1. amorphous Si2N2O, reaction Si-N + H2 → Si-H + H-N of one molecule with one Si-N bond, at one 1.73 Å bond picked as typical, with the attacked Si bonded to 1 O and 3 N, and the leaving N to 3 Si at angles of 86° and 119° to the bond: r2SCAN+rVV10 (remark: a learned potential made the glass; the attacked bond doesn't fully break) calculated Γ-point electronic gap of the cell in the reaction's final state 4.03 eV
2. amorphous Si$_{40}$O$_{40}$N$_{18}$C$_{10}$H$_{14}$ cell representing SiOCN with 11 at.% H, reaction Si-N + H2O → Si-OH + H-N of one molecule with one Si-N bond, one typical site, r(Si–N) = 1.72 Å, CN of attacked Si = 2 O + 2 N, CN of leaving N = 3 Si, θ(Si–N–Si) = 122°, 127° from the reacting bond: r2SCAN+rVV10 (remark: the glass is a bond-switching model; the attacked bond doesn't fully break) calculated electronic gap of the cell at k = 0 in the transition state (TS) 4.21 eV, calculated Γ-point electronic gap of the cell in the reaction's final state 4.10 eV
3. amorphous SiCN:H with a hydrogen content of 39 at.% (simulation cell Si$_{36}$N$_{22}$C$_{28}$H$_{54}$), reaction Si-N + CH3OH → Si-OCH3 + H-N of one molecule with one Si-N bond, for one 1.76 Å Si–N linkage taken as typical, its attacked Si having 4 bonds to N and its outgoing N having 1 to H and 2 to Si, at 112° and 113° to the linkage: PBE0-D3(BJ) on r2SCAN+rVV10 geometries (remark: the glass is a bond-switching model) calculated Γ-point band gap of the cell before the molecule is introduced 5.46 eV, calculated reactant-state energy gap of the cell at the Gamma point (molecule alongside) 5.49 eV, calculated Γ-point electronic gap of the cell in the reaction's final state 5.43 eV
4. hydrogenated amorphous Si network (H$_{12}$Si$_{108}$) in which 10% of the atoms are H, reaction Si-Si + NH3 → Si-NH2 + H-Si of one molecule with one Si-Si bond, at one representative 2.37 Å bond, attacked Si coordinated to 4 Si, leaving Si coordinated to 4 Si at 90°, 96° and 116° to that bond: PBE0-D3(BJ) on r2SCAN+rVV10 geometries (remark: a learned potential made the glass) calculated Γ-point band gap of the cell before the molecule is introduced 2.33 eV, calculated reactant-state energy gap of the cell at the Gamma point (molecule alongside) 2.30 eV, calculated Γ-point electronic gap of the cell in the reaction's final state 2.31 eV
5. organosilicate glass (SiCOH) with 25% of its bridges as Si-CH$_2$-Si (Si$_{32}$C$_{16}$O$_{48}$H$_{32}$ model), reaction Si-O + HCl → Si-Cl + H-O of one molecule with one Si-O bond, one typical bond, r = 1.62 Å, θ(Si–O–Si) = 142°, nearest neighbors of attacked Si: 3 O and 1 C, of leaving O: 2 Si: PBE0-D3(BJ) on r2SCAN+rVV10 geometries (remark: the glass is a bond-switching model) calculated Γ-point band gap of the cell before the molecule is introduced 7.01 eV, calculated reactant-state energy gap of the cell at the Gamma point (molecule alongside) 7.01 eV
6. amorphous Zr$_2$Al$_2$O$_7$ network, reaction Al-O + HF → Al-F + H-O of one molecule with one Al-O bond, reaction at Al in 6-fold O coordination, cleaving a representative 2 Å bond to O that is linked to 2 Al and 1 Zr at 98° and 126° to the cleaved bond: PBE0-D3(BJ) on r2SCAN+rVV10 geometries (remark: a learned potential made the glass) calculated Γ-point band gap of the cell before the molecule is introduced 5.81 eV
7. hydrogenated amorphous silicon carbonitride (SiCN:H) with 21% H (modelled as Si46N32C26H28), reaction Si-H + NH3 → Si-NH2 + H2 of one molecule with one Si-H bond, at one 1.49 Å bond picked for a low transition state, with the attacked Si bonded to 1 H and 3 C, and the leaving H to 1 Si: r2SCAN+rVV10 (remark: the glass is a bond-switching model; this glass's gap and easiest reactions may be those of defects) calculated Γ-point band gap of the cell before the molecule is introduced 3.06 eV, calculated reactant-state energy gap of the cell at the Gamma point (molecule alongside) 3.08 eV, calculated Γ-point electronic gap of the cell in the reaction's final state 3.08 eV
8. P-doped silica glass (PSG, atomic P/Si = 1/8, Si$_{32}$P$_4$O$_{74}$ supercell), reaction P-O + HF → P-F + H-O of one molecule with one P-O bond, breaking one 1.58 Å bond, chosen for its low saddle-point energy, between an attacked P with 4 O ligands and a leaving O linking 2 P at an angle of 132°: PBE0-D3(BJ) on r2SCAN+rVV10 geometries (remark: the glass is a bond-switching model; the molecule is no longer intact at the start) calculated reactant-state energy gap of the cell at the Gamma point (molecule alongside) 7.66 eV
9. amorphous Al$_2$O$_3$ network, reaction Al-O + HBr → Al-Br + H-O of one molecule with one Al-O bond, single reaction site picked for a low TS: breaking bond 1.88 Å, first shell of attacked Al 5 O, first shell of leaving O 3 Al, angles to the bond at leaving atom 94° and 131°: PBE0-D3(BJ) on r2SCAN+rVV10 geometries (remark: a learned potential made the glass) calculated Γ-point band gap of the cell before the molecule is introduced 6.23 eV
10. amorphous HfAl$_2$O$_5$ network, reaction Hf-O + HF → Hf-F + H-O of one molecule with one Hf-O bond, one representative bond, d(Hf–O) = 2.12 Å, forming ∠Hf–O–Hf = 90° and 95°, attacked Hf bound to 8 O, leaving O to 3 Hf: PBE0-D3(BJ) on r2SCAN+rVV10 geometries (remark: a learned potential made the glass; the molecule falls apart with no barrier) calculated Γ-point electronic gap of the cell in the reaction's final state 6.25 eV
11. amorphous SiO2, reaction Si-O + H2 → Si-H + H-O of one molecule with one Si-O bond, at one 1.63 Å bond picked as typical, with the attacked Si bonded to 4 O, and the leaving O to 2 Si at an angle of 128° to the bond: PBE0-D3(BJ) on r2SCAN+rVV10 geometries (remark: a learned potential made the glass) calculated Γ-point band gap of the cell before the molecule is introduced 8.24 eV, calculated reactant-state energy gap of the cell at the Gamma point (molecule alongside) 8.29 eV, calculated electronic gap of the cell at k = 0 in the transition state (TS) 7.22 eV, calculated Γ-point electronic gap of the cell in the reaction's final state 7.76 eV
12. borophosphosilicate glass with three B and two P to 14 Si (modelled as Si28B6P4O75), reaction P-O + H2O → P-OH + H-O of one molecule with one P-O bond, at one 1.56 Å bond picked as typical, with the attacked P bonded to 4 O, and the leaving O to 1 P and 1 Si at an angle of 151° to the bond: PBE0-D3(BJ) on r2SCAN+rVV10 geometries (remark: the glass is a bond-switching model) calculated Γ-point band gap of the cell before the molecule is introduced 7.81 eV, calculated reactant-state energy gap of the cell at the Gamma point (molecule alongside) 7.79 eV, calculated Γ-point electronic gap of the cell in the reaction's final state 7.79 eV
13. amorphous Si$_{28}$B$_{24}$N$_{54}$C$_8$H$_{10}$ cell representing SiBCN with 8 at.% H, reaction Si-N + NH3 → Si-NH2 + H-N of one molecule with one Si-N bond, at one Si–N bond (1.71 Å) chosen for its low-lying transition state, where the attacked Si has 2 N and 1 C neighbors and the leaving N has 3 Si, at 112° and 114° to the bond: r2SCAN+rVV10 (remark: the glass is a bond-switching model; this glass's gap and easiest reactions may be those of defects) calculated Γ-point band gap of the cell before the molecule is introduced 2.67 eV, calculated reactant-state energy gap of the cell at the Gamma point (molecule alongside) 2.56 eV
14. amorphous Si$_3$N$_4$ network, reaction Si-N + H2 → Si-H + H-N of one molecule with one Si-N bond, one representative bond, d(Si–N) = 1.74 Å, forming ∠Si–N–Si = 93° and 145°, attacked Si bound to 4 N, leaving N to 3 Si: PBE0-D3(BJ) on r2SCAN+rVV10 geometries (remark: a learned potential made the glass) calculated Γ-point band gap of the cell before the molecule is introduced 5.20 eV, calculated reactant-state energy gap of the cell at the Gamma point (molecule alongside) 5.18 eV
15. amorphous Hf2Si2O5N2, reaction Si-O + H2O → Si-OH + H-O of one molecule with one Si-O bond, at one 1.59 Å bond picked as typical, with the attacked Si bonded to 3 O and 1 N, and the leaving O to 2 Si at an angle of 171° to the bond: r2SCAN+rVV10 (remark: a learned potential made the glass) calculated Γ-point band gap of the cell before the molecule is introduced 3.14 eV, calculated reactant-state energy gap of the cell at the Gamma point (molecule alongside) 3.21 eV
16. OSG network (SiCOH) of composition Si$_{30}$C$_{10}$O$_{55}$H$_{30}$ with a third as many CH3 groups as silicon atoms, reaction Si-CH3 + H2O → Si-OH + CH4 of one molecule with one Si-CH3 bond, attack at the Si of one SiO3C1 unit, 1.83 Å bond taken as typical, leaving C attached to 3 H and 1 Si at 110°, 111° and 111° to this bond: PBE0-D3(BJ) on r2SCAN+rVV10 geometries (remark: the glass is a bond-switching model) calculated Γ-point band gap of the cell before the molecule is introduced 8.00 eV, calculated reactant-state energy gap of the cell at the Gamma point (molecule alongside) 7.83 eV, calculated electronic gap of the cell at k = 0 in the transition state (TS) 7.29 eV, calculated Γ-point electronic gap of the cell in the reaction's final state 8.02 eV